C6H6CdN4O4 (P-1) by r2SCAN+rVV10 -> layer electron affinity 3.43 eV, layer thickness between outermost nuclei 5.61 Å, layer spacing in the crystal 6.13 Å, shortest contact between layers 1.70 Å
MgV1.75Al0.25O4 (I41/a), random alloy by r2SCAN+U -> mixing energy 5.3 meV/atom, interaction parameter 0.170 eV per shared site, density 4.15 g/cm³, volume above Vegard's law 0.1 %
BaSn2O3 (C2/c), (010) surface, ending in Ba over O by DFT-r2SCAN -> tensile surface stress averaged over directions 0.2 N/m
rock-salt CaS (Fm-3m), (110) surface, ending in half a plane of CaS over CaS, from the bulk band edges by DFT-r2SCAN -> electron affinity 2.3 eV